Computed values

CmO (Fm3̄m, cubic); PBEsol+U (remark: not the ground state); highest spin magnetic moment among all atomic sites: 6.472 μB
BaSr2RhO5 (Immm); r²SCAN; computed electronic band gap: 0.0 eV
InGa₂P₃ (C2, monoclinic), (100) slab, 5.9 Å slab; PBEsol; ionisation energy: 5.2 eV
Hf2Ni2Sn (P42/mnm), (100) surface, 3.5 Å film; r2SCAN+rVV10 (remark: doubtful: it includes the strain energy of another functional's geometry); surface formation energy: 2.3 J/m2
Mg7ZnO8 (R-3m), In substituting for Mg (site 2 of 4), 4.76% In; r²SCAN (remark: doubtful); total magnetization of the cell: 0.360 μB; highest spin magnetic moment among all atomic sites: 0.130 μB
PbZnO₂ (P4mm, tetragonal); r²SCAN (remark: doubtful: it includes the strain energy of another functional's geometry); formation energy per atom: -1.3 eV atom⁻¹
Rb₅ClI₄ (Immm, orthorhombic), (010) slab, 10.8 Å slab; WC; computed minimum direct energy gap: 4.069 eV
CsKNaP (P3̄m1, trigonal); PBEsol+D3(BJ) (remark: doubtful: it includes the strain energy of another functional's geometry); formation energy per atom: -0.3 eV atom⁻¹
K2LaRuO6 (Fm-3m); MS-PBEl; electronic density of states near the Fermi level (within about 0.4 eV): 0.491 states/eV per atom
CrSb₃Se₆S₂ (C2/m, monoclinic); rev-vdW-DF2; formation energy per atom: -0.3 eV atom⁻¹
WReS4 (Cm), sheet, 1 layer; rev-vdW-DF2; cleavage energy Ecl: 0.4 J/m2
PdTa₂S₄Se₂ (C2/m, monoclinic); rev-vdW-DF2; electronic density of states near the Fermi level (within about 0.4 eV): 0.156 states/eV per atom
CsCl-type RhGa, neutral rhodium monovacancy (V_Rh), 32-atom host supercell, Rh-rich regime; OFR2 (remark: doubtful: it includes the strain energy of another functional's geometry); formation energy E_f: 1.2 eV
LaZn4 (Cmcm), (100) surface, 9.4 Å film; HSE06; computed electronic band gap: 0.0 eV
CaAu₂Al (Pnma, orthorhombic), (100) slab, 3.7 Å slab; HSE06 (remark: doubtful: it includes the strain energy of another functional's geometry); surface formation energy: 1.0 J/m2
Ru₂CuAl₃, (010) thin film, thickness ≈ 12 Å, indexed as {110} in the underlying cubic cell; HISS; computed electronic band gap: 0.0 eV
MgAuSb (F-43m); LDA; computed electronic band gap: 0.0 eV
cubic Ba₂CaWO₆, (110) slab, 8.9 Å slab; HISS+SOC (remark: doubtful: it includes the strain energy of another functional's geometry); surface formation energy: 1.1 J/m2
LaZn₂GaGe (Imm2, orthorhombic), (010) slab, 4.3 Å slab; r2SCAN+SOC; electronic density of states near the Fermi level (within about 0.2 eV): 0.929 states/eV per atom
HfPo (Fm-3m), (001) surface, 5.9 Å film; PBEsol+SOC (remark: doubtful: it includes the strain energy of another functional's geometry); surface formation energy: -0.4 J/m2
Pb₄Hg₄Se₇S (P3m1, trigonal); r²SCAN; electron effective mass m*: 0.15 m0
HfSn₂SiO₈ (I4̄m2, tetragonal), neutral tin monovacancy (V_Sn) (8-fold site), 48-atom simulation cell; r²SCAN; computed maximum gap around the Fermi energy: 2.218 eV; computed highest occupied to lowest unoccupied eigenvalue gap: 0.868 eV
Zr₆MnS₂ (P31m, trigonal), neutral sulfur monovacancy (V_S), 27-atom simulation cell; HISS; highest spin magnetic moment among all atomic sites: 3.389 μB
Co₅Si (P4/mmm, tetragonal), (101) slab, 5.0 Å slab; r²SCAN; magnetic moment: 1.4 μB per atom
half-Heusler ZrNiGe (F-43m); LDA; atomic volume: 16 Å³/atom
MnNiSn (F4̄3m, cubic), (110) slab, 8.2 Å slab; LDA; electron work function: 4.3 eV
Sr2CuO3 (Immm); PBEsol+DMFT; largest lasting magnetic moment of any d shell in the paramagnetic regime: 0.137 μB; max. instantaneous d moment: 0.760 μB
Co₄B₆O₁₃ (I4̄3m, cubic), iron atom occupying a cobalt lattice site (Fe_Co), 1/8 substitution; r2SCAN+rVV10 (remark: not the ground state; doubtful: the run may have ended in a false, metastable or unconverged electronic or spin state); energy of substitution: 0.1 eV
NbAu₂Ag (R3m, rhombohedral), (112̄0) slab, 7.3 Å slab; MACE-MPA-0 (machine-learned potential); surface formation energy: 1.2 J/m2
Au₅In (P2/m, monoclinic), neutral gold monovacancy (V_Au) (site 2 of 3), 36-atom host supercell, Au-rich regime; MACE-MPA-0 (machine-learned potential); formation energy E_f: 0.3 eV
La₂Nb₂₅C₂₇ (Immm, orthorhombic), dopants close together; r²SCAN (remark: doubtful); defect–defect interaction energy (negative if attractive): -0.845 eV
TiAlN₂ (I4̄2d, tetragonal); WC; electronic density of states near the Fermi level (within about 0.4 eV): 0.533 states/eV per atom